Computed values

crystal & symmetry & case & method & remark & work function φ [eV] \\
\hline
TiTa2Ge6 & - & (001) film, about 14 Å thick ({0001} on the underlying hexagonal axes), with Nb for the outermost Ta & HSE06 & - & 4.2 \\
Pt$_{3}$PdNi$_{4}$ & P4mm, tetragonal & (110) face, 5.7 Å film & r2SCAN & doubtful & 5.1 \\
ZrAuIn & - & (10-10) film, about 12 Å thick (on the ordered crystal's own axes), with Ag for the outermost Au & LDA & - & 4.1 \\
Mg$_{4}$CuZn & I422, tetragonal & (100) face, 16.4 Å film & mBEEF & - & 3.6 \\
YbAl2Ge2 & - & (0001) film, about 14 Å thick, with Cd for the outermost Al & rMS-RPBEl & doubtful & 4.1 \\
Pd$_{2}$AsTe & - & (11-20) film, about 8 Å thick, with S for the outermost Te & r2SCAN & - & 5.1 \\
TiRh$_{2}$Sn & I4/mmm, tetragonal & (100) face, 6.1 Å film & r2SCAN+SOC & - & 4.3 \\
MoAl & P4/nmm & (100) surface, 6.4 Å film & vdW-DF-cx & - & 4.2 \\
ScMo$_{2}$Al$_{4}$ & I4/mmm, tetragonal & (101) face, 4.1 Å film & SG4 & - & 4.5 \\
Mn$_{2}$Pd$_{3}$ & I4/mmm, tetragonal & (101) face, 9.0 Å film & TM & not the ground state & 4.1 \\
La$_{2}$In & Pnma, orthorhombic & (001) face, 19.5 Å film & PBEsol & - & 3.2 \\
ordered SnS$_{1.5}$Te$_{0.5}$ & - & neutral Te vacancy defect in a sheet, 36-atom cell & HSE06 & doubtful & 4.9 \\
Zr$_{3}$Co$_{2}$Cu$_{3}$ & P$\bar{6}$2m, hexagonal & (10$\bar{1}$0) face, 11.3 Å film & LDA & - & 4.0 \\
HfZr2TiN4 & P4mm & (110) surface, 6.7 Å film & optB88-vdW & - & 2.7 \\
Co$_{8}$Pt$_{3}$ & C2/m, monoclinic & (100) face, 11.7 Å film & r2SCAN+rVV10 & - & 4.6 \\
TiTaAl & P63/mmc & (10-10) surface, 7.9 Å film & HSE12 & - & 4.0 \\
LaRuIrP2 & P4/nmm & (100) surface, 8.4 Å film & r2SCAN & - & 3.8 \\
Ru$_{4}$Ni$_{3}$ & C2/m, monoclinic & (001) face, 22.8 Å film & r2SCAN+rVV10 & - & 4.8 \\
Sn$_{3}$Se$_{4}$ & R$\bar{3}$m, rhombohedral & sheet, 1 layer & vdW-DF-cx & - & 5.1 \\
VW$_{2}$Si$_{6}$ & C222, orthorhombic & (001) face, 6.4 Å film & PBEsol & - & 4.4 \\
Ba$_{2}$TaAs$_{3}$ & Cmcm, orthorhombic & (100) face, 6.4 Å film & HISS & - & 2.2 \\
Ca$_{2}$RhAl$_{3}$ & P6$_{3}$/mmc, hexagonal & (10$\bar{1}$0) face, 4.8 Å film & HSE12s & - & 3.0 \\
CoSeS & P3m1, trigonal & sheet, 1 layer & TM & doubtful & 5.3 \\
U2Pd2In & P4/mbm & (100) surface, 3.7 Å film & PBEsol & - & 3.7 \\